Compound  Space group  System  Theory  Remark  Result
YPdZnGe2  I-4m2  on the lattice of YPdZnSi2  r2SCAN  -  DOS within ~0.2 eV of E_F 0.187 states/eV per atom; free-carrier plasma energy averaged over all directions 4.536 eV; intraband plasma energy for polarisation parallel to the basal plane 4.748 eV; Drude plasma energy ħω_p along the c axis 4.079 eV; product of resistivity and electron mean free path, averaged over directions 20.66 10⁻¹⁶ Ω m²; ab-plane ρ × λ 19.89 10⁻¹⁶ Ω m²
HfWB2  Amm2  -  HSE06  -  DOS within ~0.2 eV of E_F 0.128 states/eV per atom
Sb₃GaSe₂S₂Te₂  Cm, #8  -  PET-OMAD-S+D3(BJ) (machine-learned potential)  -  G_H 19.82 GPa; Hill Young's modulus E_H 50.53 GPa; max. Γ phonon freq. (computed cell) 265.4 cm-1; Poisson's ratio from the Hill-averaged bulk and shear moduli 0.275
Li₂Mg₂TlGaO₆  C2, #5  (001)-plane biaxial strain: -0.75%  PBEsol  -  static relative permittivity 20.1
HfSi5C6  R3  +1.5% biaxial strain in the (0001) plane  WC  -  calculated min. direct gap 2.016 eV
Fe₆Ir₂RhAu₃  C2/m, #12  -  vdW-DF-cx  doubtful: it includes the strain energy of another functional's geometry  mixing enthalpy with respect to P4/mmm Fe₂RhAu and P4/mmm Fe₂IrAu 1.529 meV atom⁻¹
Cd₂Mg₂STe₃  Amm2, #38  -  PET-MAD-S 1.6 (machine-learned potential)  -  average volume per atom 31.5 Å3/atom
Sc₂In₂Se₅S  Cm, #8  -  rVV10  -  formation energy from the elements -1.10 eV atom⁻¹
GaGe₂SbSe₅  P3m1, #156  -  rVV10  -  DOS within ~0.2 eV of E_F 0.340 states/eV per atom
Ba₂FeTaO₆  Fm-3m, #225  -  BLYP  not the ground state  magnetic moment per atom 0.50 μB/atom
ordered Ge₀.₂₅Si₀.₇₅  P-4m2, #115  +3% [100]/[001] shear strain  Tersoff (force field)  -  strain-induced change in total energy 4.004 meV atom⁻¹; σ_shear 2.069 GPa
PbGe2Si5  Cm  -  r2SCAN+SOC  -  average volume per atom 22.7 Å3/atom